First-principles data

monoclinic Mg2As2O7 (magnesium diarsenate) [C2/m], in the unit cell of Cd2As2O7 by GGA-PBE → mean NN distance 1.827 Å, mean Mg-site bond distance (CN = 6) 2.301 Å
MgCd2ZnSe4 [Pm] by HSE06@PBE → computed smallest direct gap 1.812 eV
In6P4SbAs [Cm] by GFN1-xTB (tight binding) → K0 62 GPa
orthorhombic Zn5Cd3 [Pmm2], at p = 3 GPa by PET-MAD-S 1.6 (machine-learned potential) (remark: doubtful: it relaxed to a cell whose proportions differ from the given one's by over 8%) → volume per atom 16.5 A^3/atom